Computed values

PBEsol on HSE06 geometries run on Al-doped HfO2/SiO2 on Si(001), model's 13 Si atoms bonded to four O in the amorphous SiO2 on the channel's upper face in a stack (remark: atoms' shifts narrowly missed their lab check; one small model of the interface; the frozen core made Si's shifts 12% too large in test molecules; includes this model's interface dipole) finished: mean initial-state Si 2p binding-energy shift (relative to the mean line inside the Si) = 1.32 eV, lowest initial-state Si 2p binding-energy shift (relative to the mean line inside the Si) = 0.91 eV, highest initial-state Si 2p binding-energy shift (relative to the mean line inside the Si) = 1.79 eV